With r²SCAN, we obtain for rhombohedral Na2TlGaF6 (R3) an energy separation between the two highest valence bands of 1.51 eV. With r2SCAN+rVV10, we obtain for C12H17NO3 (P-1) an energy separation between the two highest valence bands of 0.00 eV. Calculations on rhombohedral RbIrS2 (R-3m) with r²SCAN yield an energy separation between the two highest valence bands of 0.65 eV. Calculations on orthorhombic Sr2BiF (Cmce) with r2SCAN+rVV10 yield an energy separation between the two highest valence bands of 0.70 eV. Calculations on trigonal LaSc(AsO4)2 (P-3m1) with r²SCAN yield an energy separation between the two highest valence bands of 0.04 eV. With r²SCAN, we obtain for RbK2Pb2F7 (C2/m) an energy separation between the two highest valence bands of 0.51 eV. With r²SCAN, we obtain for Cs2NaInH6 (Fm-3m) an energy separation between the two highest valence bands of 0.89 eV. With r²SCAN, we obtain for triclinic RbH3P2O6 (P-1) an energy separation between the two highest valence bands of 0.31 eV. Calculations on trigonal Y2CBr2 (P-3m1) with r2SCAN+rVV10 yield an energy separation between the two highest valence bands of 0.00 eV. Calculations on trigonal Ca3Co2H12 (P-3m1) with r²SCAN yield an energy separation between the two highest valence bands of 0.00 eV. With r2SCAN+rVV10, we obtain for monoclinic Rb2KTl3Br6 (C2/m) an energy separation between the two highest valence bands of 0.00 eV. With r²SCAN, we obtain for triclinic Mg2Nb2O7 (P-1) an energy separation between the two highest valence bands of 0.01 eV.